{"compound": "amorphous Si3N4 substrate covered with NH2 at 4.3 per nm² and NH at 4.3 per nm²", "system": "etch step (*N)3Si(NH2) + HF(g) → (*N)2SiF(NH2) + *NH (HF breaking the Si-N back bond), scission of the 1.77 Å bond at the Si with starting Si-N bonds of 1.72, 1.75, 1.77 and 1.77 Å, in-plane cell area 1.16 nm²", "method": "RPBE//r²SCAN+rVV10", "remark": "not checked against measurements; one patch of a glass that a learned potential made; one site of one small amorphous model; the surface is metastable, as it has a lower form", "adsorption energy ΔE_ads of the unreacted species (more negative = more strongly bound) [eV]": -0.64}